r2SCAN+rVV10 predicts that neutral V_{Ag} in KAg2Te2 (space group P21/m) has a change of the net moment by a vacancy of 0.00 μB. r2SCAN predicts that neutral V_{O} in Ca2Pt3O8 (space group R-3m) has a change of the net moment by a vacancy of 0.00 μB. r2SCAN predicts that neutral V_{Cd} in KAuCd3 (space group I4mm) has a change of the net moment by a vacancy of 0.00 μB. r2SCAN predicts that neutral V_{O} in MgCdTi2O6 (space group R3) has a change of the net moment by a vacancy of 0.00 μB. r2SCAN gives neutral V_{O} in Sr2RuTaO6 (space group C2/m) a change of the net moment by a vacancy of 0.00 μB. r2SCAN predicts that a neutral N vacancy in Sc4ZrN4 (space group I4/m) has a change of the net moment by a vacancy of 0.00 μB. r2SCAN+U gives neutral V_{Ni} in MgNiSiO4 (space group Pnma) a change of the net moment by a vacancy of 4 μB. r2SCAN predicts that a neutral Ca vacancy in SrCa3Ag4 (space group Pmm2) has a change of the net moment by a vacancy of 0.00 μB.